Crystal  Space group  Functional  Result
FeCoRuSi  F-43m  r2SCAN  Fe atomic magnetic moment μ(Fe) 3.13 Bohr magnetons; Co atomic magnetic moment μ(Co) 1.52 Bohr magnetons; Ru atomic magnetic moment μ(Ru) 0.52 Bohr magnetons
K3CeSc2S6  C2/m  r2SCAN  Ce atomic magnetic moment μ(Ce) 0.99 Bohr magnetons
orthorhombic VO(SO4)·5H2O  -  r2SCAN+U+rVV10  V atomic magnetic moment μ(V) 0.73 Bohr magnetons
Ba6IrSb2  P2_1/c  r2SCAN+rVV10  Ir atomic magnetic moment μ(Ir) -0.04 Bohr magnetons
Ti3TaSn2  Cmmm  r2SCAN  Ta atomic magnetic moment μ(Ta) -0.05 Bohr magnetons
TlCe2S6  Immm  r2SCAN+rVV10  Ce atomic magnetic moment μ(Ce) 0.54 Bohr magnetons
PaHSBr  R3m  r2SCAN+rVV10  Pa atomic magnetic moment μ(Pa) 0.72 Bohr magnetons
MoNi12Sb3  P4/mmm  r2SCAN  Mo atomic magnetic moment μ(Mo) 0.41 Bohr magnetons
ordered Sc3In0.5Al0.5  P4/mmm  r2SCAN  In atomic magnetic moment μ(In) -0.07 Bohr magnetons; Al atomic magnetic moment μ(Al) -0.06 Bohr magnetons
AgVI4  C2/m  r2SCAN+U+rVV10  Ag atomic magnetic moment μ(Ag) -0.12 Bohr magnetons; V atomic magnetic moment μ(V) 2.44 Bohr magnetons
ScCm(BO3)2  R-3  r2SCAN  local magnetic moment on Cm 6.47 Bohr magnetons
KCe(SO4)2·H2O  P2_1/c  r2SCAN+U  Ce atomic magnetic moment μ(Ce) 0.95 Bohr magnetons
FeNi2  I4/mmm  r2SCAN  Fe atomic magnetic moment μ(Fe) 2.97 Bohr magnetons; Ni atomic magnetic moment μ(Ni) 0.75 Bohr magnetons
KCeMo2O8  P-3m1  r2SCAN+U  Ce atomic magnetic moment μ(Ce) 0.95 Bohr magnetons
Y2HfSi2  P4/mbm  r2SCAN  Y atomic magnetic moment μ(Y) 0.11 Bohr magnetons; Hf atomic magnetic moment μ(Hf) 0.43 Bohr magnetons
Ti2ZnAl  P4/mmm  r2SCAN  Ti atomic magnetic moment μ(Ti) 0.79 Bohr magnetons
EuCu  Pm-3m  r2SCAN  Eu atomic magnetic moment μ(Eu) 6.87 Bohr magnetons; Cu atomic magnetic moment μ(Cu) 0.08 Bohr magnetons
Fe4RhPd4  I4/mmm  r2SCAN  Fe atomic magnetic moment μ(Fe) 3.32 Bohr magnetons; Rh atomic magnetic moment μ(Rh) 0.97 Bohr magnetons; Pd atomic magnetic moment μ(Pd) 0.38 Bohr magnetons
ScTaFeCo  F-43m  r2SCAN  Sc atomic magnetic moment μ(Sc) -0.26 Bohr magnetons; Ta atomic magnetic moment μ(Ta) -0.38 Bohr magnetons; Fe atomic magnetic moment μ(Fe) 1.20 Bohr magnetons; Co atomic magnetic moment μ(Co) 1.22 Bohr magnetons
Fe3Ni12Al  P4/mmm  r2SCAN  Al atomic magnetic moment μ(Al) -0.04 Bohr magnetons
VCrZn4  F-43m  r2SCAN  V atomic magnetic moment μ(V) -2.49 Bohr magnetons; Cr atomic magnetic moment μ(Cr) 3.50 Bohr magnetons
K4Ce3MnSe8  R-3m  r2SCAN+rVV10  Ce atomic magnetic moment μ(Ce) 0.74 Bohr magnetons; Mn atomic magnetic moment μ(Mn) 4.54 Bohr magnetons
Na3Np2TaN6  C2/m  r2SCAN  Ta atomic magnetic moment μ(Ta) 0.03 Bohr magnetons
SrCa2MgPd  P4/mmm  r2SCAN  Sr atomic magnetic moment μ(Sr) 0.11 Bohr magnetons; Pd atomic magnetic moment μ(Pd) 0.06 Bohr magnetons